First-principles data

HSE06 on r²SCAN+rVV10 geometries run on non-polar Pbcn phase of Hf0.5Zr0.5O2 with 3.12% of the cations replaced by Ca and 6.25% by Ta, zero external stress, random alloy modelled by one Zr15Hf14Ta2CaO64 SQS (remark: not checked against measurements) finished: computed E_gap (counting any defect levels) = 5.85 eV
GGA-PBEsol run on wurtzite-type AlN with zinc substituted on 16.7% and titanium on 16.7% of the cation sites, (0001) film, in-plane biaxial strain +2%, a single quasi-random Al32Zn8Ti8N48 configuration (remark: the same calculation in HSE06 missed its lab check) finished: computed E_gap (counting any defect levels) = 1.39 eV
r²SCAN+rVV10 run on monoclinic (P21/c) HfO2 with La on 6.25% of the cation sites and Ta on 6.25% of the cation sites, clamped to the polar phase's (001) plane at -2% biaxial strain, in its own lowest orientation, one quasi-random Hf28La2Ta2O64 cell (remark: not checked against measurements) finished: computed E_gap (counting any defect levels) = 4.09 eV
HSE06 on r²SCAN+rVV10 geometries run on P21/c polymorph of ZrO2 with an overall cation-site Al occupancy of 6.25%, a compensating O-site vacancy fraction of 1.56% and the dopants ordered to fill contiguous cation planes one at a time, perpendicular to the polar polymorph's c axis, fully relaxed Zr30Al2O63 supercell (remark: not checked against measurements) finished: computed E_gap (counting any defect levels) = 5.25 eV
r²SCAN+rVV10 run on Ga/La co-doped rocksalt AlN with 8.33% Ga and 8.33% La on the cation sites, zero external stress, random alloy modelled by one Al40Ga4La4N48 SQS (remark: the same calculation in HSE06 missed its lab check) finished: computed E_gap (counting any defect levels) = 3.23 eV
HSE06 on r²SCAN+rVV10 geometries run on monoclinic (P21/c) ZrO2 with Al on 12.5% of the cation sites and compensating vacancies on 3.12% of the O sites, clamped to the polar phase's (001) plane at -2% biaxial strain, in its own lowest orientation, one quasi-random Zr28Al4O62 cell (remark: not checked against measurements) finished: computed E_gap (counting any defect levels) = 5.19 eV
HSE06 run on wurtzite BeO with Zn on 25% of the cation sites, stress-free, one quasi-random Be36Zn12O48 cell (remark: this method missed its lab check) finished: computed E_gap (counting any defect levels) = 5.94 eV
HSE06 on r²SCAN+rVV10 geometries run on layered hexagonal (held flat) Al0.75Sc0.25N with As on 8.33% of the anion sites, stress-free, one quasi-random Al36Sc12N44As4 cell (remark: this method missed its lab check) finished: computed E_gap (counting any defect levels) = 1.90 eV